Relaxed structures from a DFT study of Si on C's site at the C core of the basal 90° Shockley partial in SiC (P63mc)

They can include metastable forms and reference structures, such as a clean host or a free molecule. Learned potentials proposed many of the starting structures, and made any amorphous part.

The defect in the dipole's cell (C447Si449, charge -2), relaxed in r2SCAN:
896
Lattice="19.5304 -20.1947 -1.4829 17.7455 20.1947 1.5496 0 0 12.3107" pbc="T T T"
C 19.087 -17.972 -0.015
Si 20.886 -17.346 -0.007
C 15.684 -15.427 -0.006
C 20.973 -15.45 0.009
Si 17.458 -14.803 0.003
Si 22.768 -14.823 0.018
C 17.497 -12.91 0.019
C 22.81 -12.916 0.034
Si 15.735 -12.277 0.017
Si 21.039 -12.286 0.03
C 10.431 -10.414 0.023
C 15.738 -10.401 0.03
C 21.052 -10.39 0.042
Si 13.966 -9.78 0.029
Si 19.273 -9.761 0.039
C 8.653 -7.946 0.013
C 13.95 -7.908 0.043
Si 10.428 -7.347 0.038
Si 15.705 -7.265 0.048
C 31.811 -5.321 0.032
Si 6.939 -4.841 0.007
Si 28.182 -4.578 0.036
C 6.997 -2.98 -0.003
C 33.728 -2.815 0.004
C 28.172 -2.603 0.002
Si 10.389 -2.379 0.044
Si 5.318 -2.24 -0.048
Si 31.963 -2.153 -0.016
Si 26.383 -12.311 0.051
C 26.398 -10.391 0.054
Si 24.619 -9.745 0.052
C 19.257 -7.867 0.053
C 24.618 -7.828 0.063
C 29.973 -7.828 0.052
Si 21.027 -7.231 0.06
Si 26.402 -7.178 0.065
C 10.428 -5.507 0.056
C 15.667 -5.391 0.064
C 20.98 -5.341 0.077
C 26.388 -5.256 0.078
Si 12.165 -4.821 0.055
Si 17.409 -4.734 0.073
Si 22.746 -4.693 0.088
C 12.141 -2.965 0.072
C 17.317 -2.846 0.09
C 22.637 -2.8 0.116
Si 15.52 -2.23 0.096
Si 20.81 -2.189 0.105
Si 26.232 -2.076 0.129
C 15.351 -0.347 0.102
C 20.6 -0.306 0.123
Si 18.791 0.316 0.106
Si 13.508 0.229 0.162
Si 24.056 0.37 0.187
C 25.85 -0.221 0.296
C 29.617 -0.196 1.305
Si 31.405 0.384 1.431
Si 18.234 -17.335 1.525
C 18.32 -15.442 1.541
Si 14.83 -14.777 1.535
Si 20.103 -14.812 1.549
Si 7.779 -7.332 1.548
C 7.794 -5.479 1.542
C 4.413 -2.872 1.493
C 30.996 -2.762 1.535
Si 7.871 -2.286 1.506
Si 2.69 -2.212 1.488
Si 34.661 -2.189 1.539
Si 29.209 -2.053 1.502
C 7.986 -0.398 1.475
C 2.85 -0.315 1.468
C 34.862 -0.294 1.503
Si 4.654 0.302 1.458
Si 36.664 0.331 1.523
C 4.889 2.199 1.485
C 31.58 2.273 1.504
Si 6.728 2.818 1.506
Si 33.353 2.88 1.522
Si 28.165 3.023 1.526
C 6.789 4.719 1.529
C 28.178 4.87 1.542
Si 29.947 5.452 1.542
C 12.204 9.77 1.548
Si 10.429 10.432 1.542
C 15.798 12.304 1.534
C 21.101 12.284 1.544
Si 17.584 12.928 1.535
Si 22.875 12.895 1.547
Si 12.241 12.969 1.53
C 17.64 14.821 1.519
C 22.908 14.767 1.534
Si 14.097 15.481 1.511
Si 19.433 15.453 1.519
C 19.541 17.349 1.497
Si 17.8 17.994 1.49
C 23.638 -15.457 1.561
C 14.855 -12.897 1.552
C 20.147 -12.912 1.565
C 25.477 -12.924 1.59
Si 13.091 -12.271 1.551
Si 18.381 -12.284 1.562
Si 23.705 -12.287 1.579
C 13.089 -10.408 1.565
C 18.39 -10.397 1.575
C 23.722 -10.382 1.588
Si 11.315 -9.801 1.564
Si 16.615 -9.767 1.573
Si 21.941 -9.752 1.585
Si 27.292 -9.747 1.596
C 11.309 -7.945 1.574
C 16.597 -7.882 1.587
C 21.932 -7.85 1.597
C 27.298 -7.817 1.601
Si 13.062 -7.294 1.583
Si 18.358 -7.245 1.594
Si 23.71 -7.209 1.604
Si 29.081 -7.173 1.59
C 13.036 -5.431 1.601
C 18.311 -5.362 1.61
C 23.674 -5.31 1.621
C 29.094 -5.237 1.577
Si 9.55 -4.853 1.576
Si 14.773 -4.76 1.605
Si 20.065 -4.716 1.619
Si 30.924 -4.663 1.567
Si 25.451 -4.646 1.627
C 9.566 -2.995 1.598
C 14.694 -2.893 1.625
C 19.958 -2.825 1.641
Si 12.904 -2.248 1.622
Si 18.148 -2.206 1.634
C 12.718 -0.448 1.649
C 17.959 -0.322 1.648
Si 9.842 0.143 1.635
C 10.336 2.039 1.597
C 15.943 2.189 1.62
C 21.257 2.229 1.632
C 26.431 2.391 1.635
Si 12.225 2.646 1.603
Si 17.699 2.827 1.619
Si 22.99 2.878 1.637
C 12.197 4.61 1.581
C 17.615 4.719 1.598
C 22.924 4.762 1.606
Si 8.61 5.287 1.554
Si 13.991 5.288 1.585
Si 19.377 5.361 1.599
Si 24.664 5.435 1.594
C 8.629 7.224 1.55
C 13.979 7.215 1.569
C 19.339 7.255 1.58
C 24.644 7.304 1.578
C 29.954 7.319 1.56
Si 12.196 7.849 1.561
Si 17.555 7.872 1.574
Si 22.87 7.899 1.58
Si 28.18 7.926 1.562
C 17.55 9.766 1.558
C 22.859 9.77 1.567
Si 15.774 10.399 1.551
Si 21.09 10.399 1.56
Si 26.4 10.389 1.569
C 25.362 -2.746 1.664
Si 23.499 -2.157 1.66
C 23.235 -0.279 1.711
Si 16.135 0.291 1.651
Si 21.434 0.337 1.666
Si 26.627 0.547 1.878
Si 28.83 0.549 2.807
C 6.994 -2.963 3.033
Si 5.301 -2.249 3.034
C 5.441 -0.349 3.009
C 32.227 -0.265 2.985
Si 7.232 0.248 2.958
Si 2.023 0.322 3.012
Si 34.024 0.346 3.036
C 2.209 2.216 3.02
C 29.006 2.395 3.044
Si 4.024 2.837 3.026
Si 30.763 2.943 3.05
C 16.884 17.36 3.034
C 19.083 -17.97 3.066
Si 20.88 -17.343 3.076
C 15.683 -15.427 3.071
C 20.969 -15.447 3.089
Si 17.457 -14.802 3.081
Si 22.763 -14.819 3.099
C 17.497 -12.91 3.097
C 22.807 -12.912 3.113
Si 15.735 -12.277 3.094
Si 21.037 -12.284 3.108
Si 26.383 -12.305 3.131
C 10.43 -10.414 3.099
C 15.738 -10.401 3.108
C 21.051 -10.389 3.12
C 26.398 -10.387 3.133
Si 13.965 -9.778 3.106
Si 19.273 -9.761 3.117
Si 24.619 -9.744 3.13
C 8.653 -7.945 3.09
C 13.95 -7.905 3.119
C 19.257 -7.867 3.13
C 24.618 -7.827 3.141
C 29.973 -7.827 3.129
Si 10.423 -7.332 3.103
Si 15.704 -7.262 3.127
Si 21.027 -7.231 3.138
Si 26.402 -7.178 3.143
C 10.413 -5.482 3.115
C 15.662 -5.387 3.145
C 31.811 -5.32 3.109
Si 6.937 -4.829 3.062
Si 12.145 -4.799 3.134
Si 28.182 -4.577 3.114
C 33.728 -2.815 3.082
C 28.173 -2.603 3.079
Si 31.963 -2.153 3.062
C 7.585 2.141 3.052
C 13.221 2.137 3.15
C 34.194 2.237 3.06
Si 9.474 2.684 3.13
Si 14.997 2.789 3.145
C 9.497 4.627 3.112
C 14.925 4.691 3.128
C 20.279 4.737 3.142
C 25.547 4.834 3.134
C 30.809 4.815 3.076
Si 11.302 5.267 3.111
Si 16.699 5.339 3.129
Si 5.911 5.358 3.062
Si 22.031 5.383 3.14
Si 27.3 5.47 3.091
C 11.303 7.206 3.1
C 16.667 7.242 3.113
C 21.997 7.269 3.121
C 27.295 7.328 3.1
Si 9.526 7.859 3.09
Si 14.876 7.855 3.104
Si 20.219 7.883 3.116
Si 25.521 7.919 3.113
C 9.536 9.787 3.082
C 14.879 9.761 3.089
C 20.208 9.767 3.101
C 25.514 9.777 3.108
Si 13.102 10.407 3.084
Si 18.437 10.4 3.093
Si 23.742 10.396 3.103
C 13.125 12.323 3.071
C 18.456 12.296 3.077
C 23.746 12.269 3.09
Si 14.918 12.938 3.07
Si 20.234 12.92 3.079
C 14.972 14.836 3.054
C 20.283 14.807 3.064
Si 22.067 15.429 3.066
Si 16.775 15.462 3.054
C 20.981 -5.341 3.155
C 26.388 -5.256 3.156
Si 17.404 -4.73 3.151
Si 22.747 -4.693 3.165
C 12.088 -2.924 3.162
C 17.302 -2.842 3.17
C 22.638 -2.8 3.194
Si 10.32 -2.358 3.189
Si 15.498 -2.222 3.161
Si 20.811 -2.188 3.182
Si 26.233 -2.076 3.206
C 15.291 -0.342 3.196
C 20.603 -0.305 3.2
Si 13.4 0.231 3.162
Si 18.795 0.318 3.182
C 18.615 2.212 3.16
C 23.872 2.261 3.183
Si 20.361 2.85 3.165
Si 25.571 2.973 3.171
Si 24.058 0.37 3.264
C 25.851 -0.22 3.374
C 9.767 -0.554 3.493
C 8.227 -0.549 4.263
C 29.616 -0.196 4.382
Si 4.664 0.304 4.549
Si 31.404 0.384 4.509
Si 18.231 -17.333 4.605
C 23.638 -15.456 4.637
C 18.318 -15.441 4.619
Si 14.829 -14.777 4.612
Si 20.101 -14.81 4.629
C 14.855 -12.896 4.63
C 20.146 -12.911 4.643
Si 13.09 -12.27 4.628
Si 18.38 -12.283 4.64
C 13.088 -10.407 4.641
Si 11.314 -9.798 4.637
Si 16.615 -9.767 4.65
C 11.305 -7.937 4.642
Si 7.772 -7.335 4.622
C 7.783 -5.483 4.611
Si 30.924 -4.663 4.645
C 4.415 -2.878 4.577
C 30.996 -2.761 4.613
Si 7.875 -2.377 4.559
Si 2.692 -2.214 4.572
Si 34.659 -2.189 4.618
Si 29.209 -2.053 4.58
C 2.858 -0.316 4.556
C 34.858 -0.294 4.584
Si 36.657 0.332 4.607
C 4.888 2.2 4.568
C 31.58 2.273 4.582
Si 6.732 2.801 4.579
Si 33.353 2.88 4.6
Si 28.165 3.022 4.604
C 6.792 4.707 4.602
C 28.178 4.869 4.619
Si 8.611 5.29 4.639
Si 29.947 5.452 4.619
C 8.627 7.226 4.631
C 13.988 7.23 4.647
C 29.953 7.319 4.637
Si 12.199 7.851 4.636
Si 17.555 7.873 4.649
Si 28.18 7.926 4.64
C 12.204 9.771 4.624
C 17.549 9.766 4.634
C 22.859 9.771 4.643
Si 10.429 10.434 4.619
Si 15.774 10.399 4.626
Si 21.09 10.4 4.637
Si 26.401 10.39 4.645
C 15.798 12.304 4.611
C 21.101 12.285 4.621
Si 17.583 12.928 4.613
Si 22.875 12.897 4.624
Si 12.241 12.969 4.607
C 17.638 14.821 4.598
C 22.907 14.77 4.61
Si 14.096 15.481 4.589
Si 19.43 15.451 4.6
C 19.535 17.347 4.582
Si 17.795 17.993 4.574
C 17.966 19.89 4.554
C 25.477 -12.925 4.664
Si 23.705 -12.286 4.656
C 18.389 -10.396 4.652
C 23.723 -10.381 4.665
Si 21.941 -9.752 4.662
Si 27.292 -9.745 4.674
C 16.598 -7.882 4.663
C 21.933 -7.849 4.675
C 27.298 -7.816 4.679
Si 13.06 -7.292 4.655
Si 18.359 -7.244 4.67
Si 23.71 -7.209 4.682
Si 29.081 -7.173 4.667
C 13.029 -5.424 4.67
C 18.311 -5.36 4.686
C 23.674 -5.31 4.699
C 29.094 -5.237 4.655
Si 9.55 -4.894 4.664
Si 14.762 -4.752 4.68
Si 20.066 -4.715 4.696
Si 25.452 -4.646 4.705
C 9.559 -3.068 4.712
C 14.668 -2.864 4.7
C 19.957 -2.824 4.716
C 25.363 -2.746 4.741
Si 12.872 -2.26 4.706
Si 18.147 -2.203 4.706
Si 23.5 -2.156 4.737
C 17.958 -0.319 4.718
Si 16.136 0.299 4.707
Si 21.437 0.338 4.742
C 10.49 2.094 4.689
C 15.944 2.195 4.688
C 21.258 2.23 4.709
C 26.431 2.391 4.713
Si 12.294 2.748 4.678
Si 17.701 2.831 4.691
Si 22.991 2.878 4.714
C 12.229 4.661 4.659
C 17.616 4.723 4.673
C 22.924 4.763 4.683
Si 14.012 5.315 4.661
Si 19.378 5.363 4.675
Si 24.665 5.435 4.671
C 19.34 7.256 4.657
C 24.644 7.304 4.655
Si 22.87 7.899 4.656
C 12.573 -0.386 4.762
C 23.237 -0.278 4.788
Si 10.684 0.19 4.875
Si 26.628 0.547 4.956
Si 7.48 0.216 5.874
Si 28.83 0.549 5.885
C 5.589 -0.351 6.024
C 19.083 -17.969 6.144
C 15.683 -15.426 6.149
Si 6.941 -4.84 6.143
C 7.01 -2.973 6.115
Si 5.33 -2.248 6.1
Si 31.962 -2.153 6.141
C 32.225 -0.265 6.064
Si 2.03 0.324 6.091
Si 34.021 0.347 6.115
C 7.664 2.124 6.08
C 2.211 2.219 6.098
C 34.192 2.237 6.139
C 29.005 2.395 6.122
Si 4.027 2.839 6.104
Si 30.763 2.943 6.127
Si 5.913 5.356 6.134
C 13.125 12.324 6.148
Si 14.918 12.939 6.147
C 14.971 14.836 6.132
C 20.284 14.805 6.143
Si 22.068 15.425 6.146
Si 16.774 15.461 6.133
C 16.881 17.359 6.116
Si 20.882 -17.342 6.153
C 20.97 -15.446 6.166
Si 17.456 -14.802 6.159
Si 22.764 -14.819 6.176
C 17.496 -12.909 6.175
C 22.807 -12.913 6.191
Si 15.735 -12.277 6.172
Si 21.037 -12.284 6.186
Si 26.385 -12.308 6.207
C 10.431 -10.415 6.174
C 15.737 -10.401 6.185
C 21.051 -10.389 6.198
C 26.399 -10.389 6.21
Si 13.965 -9.779 6.181
Si 19.273 -9.76 6.195
Si 24.619 -9.744 6.208
C 8.653 -7.948 6.164
C 13.949 -7.906 6.191
C 19.258 -7.866 6.207
C 24.619 -7.828 6.219
C 29.973 -7.825 6.207
Si 10.426 -7.347 6.184
Si 15.704 -7.26 6.201
Si 21.027 -7.231 6.215
Si 26.402 -7.177 6.221
C 10.421 -5.503 6.199
C 15.661 -5.382 6.215
C 20.981 -5.341 6.231
C 26.388 -5.256 6.234
C 31.811 -5.32 6.187
Si 12.151 -4.816 6.215
Si 17.406 -4.73 6.224
Si 22.747 -4.693 6.242
Si 28.182 -4.577 6.192
C 12.103 -2.938 6.247
C 17.304 -2.84 6.24
C 33.727 -2.816 6.161
C 28.173 -2.603 6.157
Si 15.505 -2.222 6.234
C 15.302 -0.338 6.245
C 13.257 2.166 6.224
C 18.617 2.214 6.234
Si 9.544 2.687 6.202
Si 15.025 2.809 6.222
Si 20.362 2.851 6.241
Si 25.571 2.973 6.249
C 9.52 4.63 6.187
C 14.938 4.706 6.205
C 20.28 4.738 6.218
C 25.546 4.834 6.212
C 30.809 4.815 6.154
Si 11.316 5.287 6.192
Si 16.709 5.347 6.207
Si 22.032 5.384 6.217
Si 27.3 5.469 6.168
C 11.307 7.217 6.179
C 16.672 7.248 6.192
C 21.998 7.27 6.198
C 27.295 7.328 6.177
Si 9.527 7.864 6.168
Si 14.882 7.864 6.183
Si 20.22 7.884 6.193
Si 25.521 7.918 6.19
C 9.536 9.791 6.16
C 14.881 9.767 6.168
C 20.208 9.767 6.178
C 25.513 9.777 6.184
Si 13.103 10.409 6.161
Si 18.437 10.401 6.171
Si 23.74 10.393 6.18
C 18.456 12.296 6.155
C 23.743 12.265 6.167
Si 20.234 12.919 6.157
C 22.639 -2.8 6.27
Si 10.336 -2.396 6.277
Si 20.812 -2.188 6.257
Si 26.233 -2.076 6.284
C 20.605 -0.304 6.274
Si 13.469 0.268 6.256
Si 18.8 0.32 6.251
Si 24.058 0.37 6.342
C 23.871 2.261 6.261
C 25.852 -0.22 6.452
C 9.932 -0.561 6.55
C 8.349 -0.544 7.257
C 29.615 -0.196 7.46
C 4.43 -2.871 7.646
Si 7.919 -2.366 7.633
Si 2.707 -2.211 7.641
C 2.906 -0.314 7.609
Si 4.748 0.3 7.587
Si 31.402 0.384 7.587
C 4.92 2.197 7.626
Si 6.769 2.792 7.624
C 17.97 19.89 7.633
Si 18.232 -17.333 7.681
C 23.644 -15.463 7.709
C 18.319 -15.441 7.697
Si 14.829 -14.778 7.69
Si 20.102 -14.81 7.706
C 14.856 -12.897 7.708
C 20.146 -12.911 7.721
C 25.48 -12.933 7.738
Si 13.091 -12.272 7.706
Si 18.38 -12.283 7.717
Si 23.708 -12.29 7.732
C 13.091 -10.41 7.718
C 18.389 -10.396 7.73
C 23.724 -10.384 7.743
Si 11.317 -9.806 7.715
Si 16.615 -9.767 7.727
Si 21.942 -9.753 7.74
C 11.311 -7.952 7.719
C 16.596 -7.881 7.738
Si 7.775 -7.344 7.7
Si 13.064 -7.301 7.731
Si 18.358 -7.245 7.747
Si 29.081 -7.173 7.745
C 7.791 -5.494 7.688
C 13.04 -5.437 7.744
C 29.094 -5.237 7.733
Si 9.559 -4.909 7.746
Si 30.924 -4.663 7.723
C 30.995 -2.762 7.691
Si 34.66 -2.189 7.696
Si 29.208 -2.053 7.658
C 34.859 -0.294 7.661
Si 36.659 0.333 7.684
C 31.579 2.273 7.66
Si 33.352 2.881 7.678
Si 28.165 3.022 7.682
C 6.804 4.705 7.658
C 12.243 4.674 7.737
C 28.178 4.869 7.697
Si 8.621 5.29 7.711
Si 14.023 5.326 7.74
Si 24.664 5.435 7.749
Si 29.947 5.452 7.697
C 8.631 7.227 7.706
C 13.993 7.237 7.725
C 19.342 7.258 7.735
C 24.644 7.304 7.732
C 29.954 7.319 7.714
Si 12.203 7.858 7.716
Si 17.558 7.876 7.728
Si 22.87 7.898 7.734
Si 28.18 7.925 7.716
C 12.206 9.776 7.703
C 17.55 9.768 7.712
C 22.858 9.769 7.721
Si 10.43 10.436 7.698
Si 15.775 10.402 7.705
Si 21.09 10.399 7.715
Si 26.4 10.387 7.722
C 15.798 12.305 7.689
C 21.101 12.284 7.699
Si 17.583 12.928 7.691
Si 22.875 12.894 7.703
Si 12.242 12.97 7.685
C 17.639 14.82 7.676
C 22.91 14.766 7.689
Si 14.096 15.481 7.667
Si 19.431 15.451 7.678
C 19.537 17.346 7.661
Si 17.796 17.994 7.653
Si 27.292 -9.745 7.751
C 21.933 -7.85 7.753
C 27.298 -7.816 7.757
Si 23.71 -7.209 7.76
C 18.311 -5.361 7.761
C 23.674 -5.31 7.776
Si 14.771 -4.758 7.757
Si 20.067 -4.716 7.772
Si 25.452 -4.646 7.783
C 9.585 -3.082 7.796
C 14.694 -2.871 7.774
C 19.96 -2.824 7.791
C 25.362 -2.746 7.819
Si 12.911 -2.266 7.784
Si 18.152 -2.205 7.78
Si 23.5 -2.157 7.815
C 12.69 -0.378 7.813
C 17.966 -0.32 7.784
Si 16.156 0.303 7.774
Si 21.436 0.338 7.819
C 10.535 2.086 7.763
C 15.955 2.199 7.765
C 21.256 2.23 7.787
C 26.43 2.391 7.791
Si 12.321 2.764 7.76
Si 17.71 2.834 7.769
Si 22.99 2.878 7.792
C 17.621 4.725 7.751
C 22.924 4.763 7.761
Si 19.381 5.364 7.753
C 23.236 -0.278 7.866
Si 10.838 0.175 7.945
Si 26.627 0.547 8.035
Si 7.51 0.255 8.906
Si 28.829 0.549 8.963
C 5.605 -0.35 9.097
C 32.225 -0.265 9.141
C 7.677 2.171 9.135
C 19.088 -17.97 9.217
Si 20.888 -17.345 9.224
C 15.683 -15.427 9.227
C 20.973 -15.449 9.241
Si 17.457 -14.802 9.237
Si 22.769 -14.824 9.249
Si 15.735 -12.278 9.25
C 8.653 -7.95 9.245
Si 6.943 -4.849 9.212
C 7.016 -2.985 9.174
C 33.727 -2.816 9.238
C 28.172 -2.603 9.235
Si 5.346 -2.243 9.173
Si 31.962 -2.153 9.218
Si 2.054 0.322 9.15
Si 34.021 0.347 9.192
C 2.221 2.216 9.167
C 34.193 2.238 9.216
C 29.005 2.395 9.2
Si 4.042 2.83 9.168
Si 30.763 2.943 9.206
C 30.809 4.815 9.232
Si 5.921 5.343 9.203
Si 27.3 5.469 9.246
Si 9.529 7.865 9.245
C 9.537 9.791 9.237
C 14.882 9.769 9.247
Si 13.104 10.41 9.241
Si 18.438 10.401 9.25
C 13.125 12.325 9.227
C 18.457 12.297 9.233
C 23.743 12.262 9.245
Si 14.919 12.939 9.226
Si 20.236 12.92 9.235
C 14.972 14.836 9.21
C 20.288 14.807 9.219
Si 22.073 15.429 9.221
Si 16.775 15.462 9.211
C 16.882 17.359 9.193
C 17.497 -12.91 9.253
C 22.809 -12.916 9.267
Si 21.039 -12.285 9.263
Si 26.385 -12.31 9.282
C 10.431 -10.415 9.254
C 15.738 -10.402 9.262
C 21.052 -10.39 9.275
C 26.398 -10.39 9.287
Si 13.966 -9.781 9.26
Si 19.273 -9.761 9.272
Si 24.619 -9.745 9.285
C 13.95 -7.909 9.27
C 19.257 -7.867 9.285
C 24.618 -7.828 9.296
C 29.973 -7.826 9.285
Si 10.432 -7.362 9.259
Si 15.705 -7.264 9.279
Si 21.027 -7.231 9.293
Si 26.402 -7.178 9.299
C 10.437 -5.528 9.268
C 15.666 -5.387 9.293
C 20.981 -5.341 9.309
C 26.388 -5.256 9.311
C 31.811 -5.32 9.265
Si 12.169 -4.831 9.29
Si 17.41 -4.733 9.303
Si 22.747 -4.693 9.32
Si 28.182 -4.577 9.27
C 12.149 -2.968 9.314
C 17.318 -2.844 9.317
C 22.638 -2.8 9.348
Si 10.396 -2.403 9.343
Si 15.526 -2.228 9.314
Si 20.811 -2.188 9.335
C 15.354 -0.342 9.314
Si 13.551 0.268 9.328
Si 18.797 0.319 9.331
C 13.273 2.168 9.304
C 18.615 2.213 9.315
C 23.87 2.261 9.338
Si 9.569 2.689 9.267
Si 15.035 2.813 9.305
Si 20.361 2.85 9.321
Si 25.57 2.973 9.327
C 9.529 4.635 9.258
C 14.944 4.709 9.284
C 20.279 4.738 9.298
C 25.546 4.834 9.289
Si 11.322 5.293 9.27
Si 16.712 5.349 9.287
Si 22.031 5.383 9.296
C 11.31 7.221 9.256
C 16.674 7.25 9.269
C 21.998 7.269 9.276
C 27.296 7.328 9.254
Si 14.884 7.867 9.262
Si 20.22 7.883 9.272
Si 25.521 7.917 9.268
C 20.208 9.767 9.256
C 25.513 9.776 9.262
Si 23.74 10.391 9.258
Si 26.232 -2.076 9.362
C 20.603 -0.305 9.351
Si 24.056 0.37 9.42
C 10.252 -0.565 9.506
C 25.85 -0.22 9.53
C 29.616 -0.196 10.538
C 4.434 -2.869 10.72
Si 2.709 -2.21 10.714
Si 29.208 -2.053 10.736
Si 8.646 -0.427 10.664
C 2.901 -0.315 10.68
C 34.863 -0.294 10.735
Si 4.738 0.297 10.657
Si 31.403 0.384 10.665
C 4.916 2.192 10.699
C 31.579 2.273 10.738
Si 6.76 2.781 10.704
C 6.805 4.697 10.738
Si 14.096 15.481 10.745
C 19.544 17.348 10.732
Si 17.802 17.994 10.726
C 17.984 19.891 10.701
Si 18.235 -17.334 10.757
C 23.644 -15.464 10.786
C 18.321 -15.442 10.774
Si 14.83 -14.777 10.768
Si 20.104 -14.812 10.782
C 14.856 -12.897 10.785
C 20.148 -12.913 10.798
C 25.481 -12.933 10.816
Si 13.091 -12.271 10.784
Si 18.381 -12.284 10.795
Si 23.708 -12.291 10.809
C 13.09 -10.409 10.797
C 18.39 -10.397 10.808
C 23.724 -10.385 10.82
Si 11.316 -9.803 10.797
Si 16.616 -9.768 10.805
Si 21.942 -9.753 10.818
Si 27.291 -9.747 10.829
C 11.309 -7.947 10.806
C 16.597 -7.883 10.817
C 21.932 -7.85 10.83
C 27.298 -7.817 10.834
Si 7.771 -7.34 10.781
Si 13.065 -7.303 10.813
Si 18.358 -7.246 10.825
Si 23.71 -7.209 10.837
Si 29.081 -7.174 10.823
C 7.786 -5.487 10.773
C 13.045 -5.444 10.828
C 18.312 -5.362 10.841
C 29.094 -5.237 10.811
Si 9.574 -4.939 10.811
Si 14.778 -4.763 10.837
Si 30.924 -4.663 10.8
C 9.611 -3.141 10.836
C 30.995 -2.762 10.769
Si 7.89 -2.5 10.753
Si 34.662 -2.188 10.771
Si 36.666 0.332 10.754
C 10.546 2.098 10.835
Si 12.324 2.773 10.842
Si 33.352 2.881 10.756
Si 28.164 3.022 10.759
C 12.246 4.678 10.814
C 17.617 4.723 10.832
C 22.924 4.762 10.839
C 28.178 4.87 10.775
Si 8.618 5.291 10.78
Si 14.023 5.325 10.82
Si 19.379 5.362 10.833
Si 24.664 5.435 10.827
Si 29.947 5.452 10.775
C 8.63 7.227 10.78
C 13.993 7.236 10.802
C 19.34 7.256 10.814
C 24.645 7.303 10.811
C 29.954 7.319 10.792
Si 12.202 7.854 10.796
Si 17.557 7.874 10.808
Si 22.87 7.898 10.812
Si 28.181 7.925 10.795
C 12.206 9.774 10.782
C 17.55 9.767 10.792
C 22.858 9.768 10.799
Si 10.429 10.434 10.776
Si 15.775 10.4 10.785
Si 21.09 10.398 10.793
Si 26.4 10.386 10.801
C 15.798 12.304 10.768
C 21.101 12.283 10.777
Si 17.584 12.928 10.769
Si 22.875 12.892 10.78
Si 12.242 12.97 10.764
C 17.641 14.821 10.753
C 22.91 14.764 10.765
Si 19.434 15.453 10.753
C 23.673 -5.31 10.854
Si 20.067 -4.716 10.851
Si 25.451 -4.646 10.86
C 14.716 -2.881 10.853
C 19.961 -2.825 10.871
C 25.361 -2.746 10.897
Si 12.941 -2.279 10.858
Si 18.153 -2.206 10.863
Si 23.498 -2.157 10.893
C 12.828 -0.392 10.878
C 17.969 -0.322 10.869
C 23.233 -0.279 10.944
Si 11.057 0.193 10.94
Si 16.156 0.296 10.871
Si 21.432 0.337 10.899
C 15.948 2.193 10.852
C 21.255 2.229 10.866
C 26.43 2.391 10.868
Si 17.704 2.83 10.853
Si 22.989 2.878 10.871
Si 26.627 0.547 11.112
Si 28.829 0.549 12.041
C 5.479 -0.341 12.227
C 32.228 -0.265 12.217
Si 2.043 0.32 12.226
C 2.219 2.214 12.243
Si 4.038 2.829 12.246
C 10.173 -0.574 12.281
Si 7.286 0.314 12.28
Si 34.024 0.347 12.268
C 7.601 2.204 12.286
C 34.195 2.237 12.293
C 29.005 2.395 12.277
Si 9.499 2.693 12.333
Si 30.763 2.943 12.283
C 9.507 4.636 12.326
C 30.809 4.815 12.309
Si 5.92 5.344 12.283
Si 11.307 5.275 12.348
Si 27.3 5.469 12.324
C 11.305 7.211 12.334
C 16.669 7.244 12.348
C 27.296 7.328 12.333
Si 9.527 7.86 12.322
Si 14.878 7.858 12.343
Si 25.521 7.918 12.346
C 9.536 9.788 12.315
C 14.88 9.763 12.327
C 20.208 9.767 12.334
C 25.513 9.776 12.342
Si 13.103 10.408 12.319
Si 18.438 10.401 12.328
Si 23.74 10.392 12.336
C 13.125 12.323 12.305
C 18.458 12.297 12.311
C 23.742 12.262 12.323
Si 14.919 12.939 12.304
Si 20.236 12.921 12.312
C 14.972 14.836 12.287
C 20.289 14.809 12.296
Si 22.076 15.43 12.297
Si 16.775 15.462 12.287
C 16.884 17.36 12.267
C 13.241 2.138 12.393
C 18.613 2.211 12.396
C 23.871 2.261 12.416
Si 15.008 2.794 12.391
Si 20.359 2.849 12.399
Si 25.57 2.973 12.405
C 14.931 4.695 12.364
C 20.279 4.736 12.376
C 25.546 4.834 12.367
Si 16.703 5.341 12.367
Si 22.031 5.383 12.374
C 21.997 7.269 12.354
Si 20.219 7.883 12.351
C 17.978 19.89 13.776
